We ran r2SCAN+rVV10 on Ba₂K₄P₄Sn (Cc) and found that its average Bader volume per K atom is 23.5 Å³, its average Bader volume per Ba atom is 29.4 Å³, its average Bader volume per Sn atom is 21.4 Å³ and its average Bader volume per P atom is 42.8 Å³.
We ran r2SCAN+U on CrF₄In₂ (I4/mmm) and found that its average Bader volume per In atom is 28.4 Å³, its average Bader volume per Cr atom is 9.1 Å³ and its average Bader volume per F atom is 14.0 Å³.
We ran r2SCAN meta-GGA on orthorhombic PRuZr and found that its average Bader volume per Zr atom is 13.0 Å³, its average Bader volume per Ru atom is 16.7 Å³ and its average Bader volume per P atom is 16.1 Å³.
When Ba₃Pt₄Sb₄ (Immm) is calculated with r2SCAN+rVV10, the average Bader volume per Ba atom is 26.5 Å³, the average Bader volume per Pt atom is 27.9 Å³ and the average Bader volume per Sb atom is 26.4 Å³.
We ran r2SCAN meta-GGA on ScNb2C2 (C2/c) and found that its average Bader volume per Sc atom is 10.3 Å³, its average Bader volume per Nb atom is 16.1 Å³ and its average Bader volume per C atom is 13.2 Å³.
We ran r2SCAN+rVV10 on HfS₃Sr (C2/m) and found that its average Bader volume per Sr atom is 18.5 Å³, its average Bader volume per Hf atom is 12.3 Å³ and its average Bader volume per S atom is 29.9 Å³.
When Sr3Mg3Zn8 (Immm) is calculated with r2SCAN meta-GGA, the average Bader volume per Sr atom is 19.7 Å³, the average Bader volume per Mg atom is 13.0 Å³ and the average Bader volume per Zn atom is 26.0 Å³.
We ran r2SCAN meta-GGA on Cu₃Pd₂Y₂ (C2/m) and found that its average Bader volume per Y atom is 15.2 Å³, its average Bader volume per Pd atom is 21.9 Å³ and its average Bader volume per Cu atom is 16.1 Å³.
When CsBrF (I4/mmm) is calculated with r2SCAN+rVV10, the average Bader volume per Cs atom is 35.2 Å³, the average Bader volume per Br atom is 35.0 Å³ and the average Bader volume per F atom is 16.4 Å³.
We ran r2SCAN meta-GGA on CaMn2Si2C (P4/mmm) and found that its average Bader volume per Ca atom is 12.5 Å³, its average Bader volume per Mn atom is 10.8 Å³, its average Bader volume per Si atom is 20.0 Å³ and its average Bader volume per C atom is 11.8 Å³.
When Np2Ti2O5S2 (I4/mmm) is calculated with r2SCAN meta-GGA, the average Bader volume per Np atom is 17.5 Å³, the average Bader volume per Ti atom is 7.6 Å³, the average Bader volume per O atom is 14.5 Å³ and the average Bader volume per S atom is 22.7 Å³.
We ran r2SCAN meta-GGA on InO₆RuSr₂ (C2/m) and found that its average Bader volume per Sr atom is 16.1 Å³, its average Bader volume per In atom is 10.9 Å³, its average Bader volume per Ru atom is 9.6 Å³ and its average Bader volume per O atom is 12.9 Å³.
When Ag₂NiSe₄V (P4̄2m) is calculated with r2SCAN+rVV10, the average Bader volume per Ag atom is 23.0 Å³, the average Bader volume per Ni atom is 13.7 Å³, the average Bader volume per V atom is 10.7 Å³ and the average Bader volume per Se atom is 32.6 Å³.
When S₂Se₄TaW₂ (R3m) is calculated with r2SCAN+rVV10, the average Bader volume per Ta atom is 12.5 Å³, the average Bader volume per W atom is 14.3 Å³, the average Bader volume per Se atom is 23.7 Å³ and the average Bader volume per S atom is 23.0 Å³.
We ran r2SCAN+U on MgO₃V (Pnma) and found that its average Bader volume per Mg atom is 4.8 Å³, its average Bader volume per V atom is 6.7 Å³ and its average Bader volume per O atom is 12.0 Å³.
When Rb3AuTe2 (R-3c) is calculated with r2SCAN+rVV10, the average Bader volume per Rb atom is 32.6 Å³, the average Bader volume per Au atom is 42.5 Å³ and the average Bader volume per Te atom is 58.2 Å³.
When Ga2MoO4(SeO3)2 (Pnma) is calculated with r2SCAN meta-GGA, the average Bader volume per Ga atom is 7.0 Å³, the average Bader volume per Mo atom is 10.0 Å³, the average Bader volume per Se atom is 15.2 Å³ and the average Bader volume per O atom is 14.3 Å³.
When Br₄C₆NaO₂ (P2₁/c) is calculated with r2SCAN+rVV10, the average Bader volume per Na atom is 9.3 Å³, the average Bader volume per C atom is 8.4 Å³, the average Bader volume per O atom is 17.3 Å³ and the average Bader volume per Br atom is 32.7 Å³.
When Gd2BiAuO6 (P-1) is calculated with r2SCAN meta-GGA, the average Bader volume per Gd atom is 14.5 Å³, the average Bader volume per Bi atom is 17.5 Å³, the average Bader volume per Au atom is 18.1 Å³ and the average Bader volume per O atom is 13.3 Å³.
We ran r2SCAN meta-GGA on Hf₃NPt (Cmcm) and found that its average Bader volume per Hf atom is 14.3 Å³, its average Bader volume per Pt atom is 27.2 Å³ and its average Bader volume per N atom is 12.3 Å³.
We ran r2SCAN+rVV10 on C₁₄H₁₅ClO₂S (P1̄) and found that its average Bader volume per C atom is 9.3 Å³, its average Bader volume per H atom is 6.5 Å³, its average Bader volume per O atom is 16.2 Å³, its average Bader volume per S atom is 15.8 Å³ and its average Bader volume per Cl atom is 29.6 Å³.
When CdF₃Rb (R3̄c) is calculated with r2SCAN meta-GGA, the average Bader volume per Rb atom is 25.3 Å³, the average Bader volume per Cd atom is 13.8 Å³ and the average Bader volume per F atom is 15.5 Å³.
We ran r2SCAN meta-GGA on GaIn₂Sr₂ (C2/m) and found that its average Bader volume per Sr atom is 22.2 Å³, its average Bader volume per In atom is 38.9 Å³ and its average Bader volume per Ga atom is 29.3 Å³.
We ran r2SCAN meta-GGA on LaAg2GaAl (P4/nmm) and found that its average Bader volume per La atom is 23.5 Å³, its average Bader volume per Ag atom is 25.5 Å³, its average Bader volume per Ga atom is 18.7 Å³ and its average Bader volume per Al atom is 13.4 Å³.
When CoS₄Ti₂ (Fd3̄m) is calculated with r2SCAN meta-GGA, the average Bader volume per Co atom is 12.8 Å³, the average Bader volume per Ti atom is 9.5 Å³ and the average Bader volume per S atom is 23.7 Å³.
We ran r2SCAN+U+rVV10 on Cl₈Fr₃Mn₂Na (P3̄m1) and found that its average Bader volume per Fr atom is 43.3 Å³, its average Bader volume per Na atom is 8.9 Å³, its average Bader volume per Mn atom is 14.0 Å³ and its average Bader volume per Cl atom is 35.9 Å³.
We ran r2SCAN meta-GGA on CaSc₄Zn₅ (P4/mmm) and found that its average Bader volume per Ca atom is 14.8 Å³, its average Bader volume per Sc atom is 12.4 Å³ and its average Bader volume per Zn atom is 26.0 Å³.
When LiPuBr6 (C2/m) is calculated with r2SCAN+rVV10, the average Bader volume per Li atom is 3.9 Å³, the average Bader volume per Pu atom is 18.0 Å³ and the average Bader volume per Br atom is 36.9 Å³.
When Al₂Cl₆OSn (P2₁/c) is calculated with r2SCAN+rVV10, the average Bader volume per Al atom is 4.2 Å³, the average Bader volume per Sn atom is 24.3 Å³, the average Bader volume per O atom is 17.7 Å³ and the average Bader volume per Cl atom is 34.3 Å³.
When F₆Mg₂Mn (P4₂/mnm) is calculated with r2SCAN+U, the average Bader volume per Mg atom is 4.5 Å³, the average Bader volume per Mn atom is 9.9 Å³ and the average Bader volume per F atom is 14.2 Å³.
We ran r2SCAN meta-GGA on CaMnN₄Ti₂ (Cmcm) and found that its average Bader volume per Ca atom is 11.3 Å³, its average Bader volume per Mn atom is 8.6 Å³, its average Bader volume per Ti atom is 8.0 Å³ and its average Bader volume per N atom is 13.0 Å³.
When C₃H₈N₄O₂ (P2₁/c) is calculated with r2SCAN+rVV10, the average Bader volume per C atom is 7.3 Å³, the average Bader volume per H atom is 4.9 Å³, the average Bader volume per O atom is 16.2 Å³ and the average Bader volume per N atom is 12.0 Å³.